Computed values

formula, symmetry, case, theory, result, experimental value
Sr2Te7O16, C2, (2 0 -1)-oriented surface, r2SCAN, surface energy 0.51 J/m², -
BaNb3O6, P-62m, -, r2SCAN, net moment 0.00 μB per atom, -
Li6LaAs3, R-3m, temperature: 300, Boltzmann equation in r2SCAN, "mean lattice thermal conductivity at 300 K by the Boltzmann equation in r2SCAN 2.13 W/(m K); lattice thermal conductivity in its worst direction at 300 K by the Boltzmann equation in r2SCAN 1.84 W/(m K); ratio of the best direction's lattice thermal conductivity to the worst's at 300 K by the Boltzmann equation in r2SCAN 1.24; mean width of the phonons, as a share of their frequency, at 300 K by the Boltzmann equation in r2SCAN 4.50 %; share of the lattice thermal conductivity that is tunnelling between modes at 300 K by the Boltzmann equation in r2SCAN 17.00 %", -
Ni7O8, Cmmm, -, r2SCAN+U, largest atomic moment 1.66 μB; magnetisation 0.00 T; lead of parallel spins over the best other order -80.6 meV per magnetic atom, -
MoO2F, P4/mmm, -, r2SCAN, net moment 0.00 μB per atom, -
CdSiAs2, P-42c, "start: r²SCAN, carriers: holes", G₀W₀@r2SCAN, "hole mass by G0W0, in the lightest direction 0.16 mₑ; hole mass by G0W0, in the heaviest direction 0.46 mₑ; assured density-of-states mass of the holes by G0W0 0.29 mₑ; complexity factor of the holes by G0W0 1.1; assured complexity factor of the holes by G0W0 1.1", -
Nb2N, Pbcn, -, r2SCAN, density 8.21 g/cm³; energy above competing phases 7 meV/atom; cohesive energy 6.93 eV/atom; states at Fermi level 0.45 per eV per atom, Nb2N (phase not stated): density = 8.31 g/cm³ (X-ray)
Zn5As2S10, C222, -, r2SCAN, bulk modulus 43 GPa, -